First-principles data

Compound & Symmetry & System & Method & Result \\
\hline
NpPt$_2$ & Fd$\bar{3}$m, No. 227 & - & PET-OMat-S (machine-learned potential) & V/N 19.0 A^3/atom \\
CdPbO3 & R-3 & on the lattice of CdSnO3 & hybrid DFT (HSE06) & mean distance to the closest neighbouring atom 2.108 Å; ⟨d⟩ from the Pb site to its 6 NNs 2.142 Å \\
lithium aluminum selenide & R3m & - & vdW-DF-cx & harmonic mean of the directional hole effective masses 0.687 m₀ \\
YScAu$_2$Cd$_2$ & P4/mmm, No. 123 & +3% biaxial strain parallel to (110) & vdW-DF3-opt1 & calculated electronic band gap 0.00 eV \\
SnCdSeTe & P6$_3$mc, No. 186 & same cell size and shape as SnZnSeTe & r²SCAN+rVV10 & harmonic mean of the directional hole effective masses 0.350 m₀ \\
Ru$_5$Pt$_2$Ni & R$\bar{3}$m, No. 166 & - & DFT (r2SCAN) & heat of formation 0.40 eV/atom \\
Zr$_2$Ti$_2$CN$_3$ & R3m, No. 160 & uniaxial strain ε = +1.2% along [0001] & v2-sregTM & average DOS within approximately ±0.2 eV of the Fermi level 0.352 states/eV per atom \\
La2Ni3MnSi4 & P-4m2 & on the lattice of La2Ni3MnGe4 & hybrid DFT (HSE06) & magnetization M 0.43 μB per atom \\